DFT results

Formula & Space group & Theory & Remark & E$_{f}$ [eV per atom] \\
\hline
InGaSb2 & P3m1 & LDA & doubtful: it includes the strain energy of another functional's geometry & -0.1 \\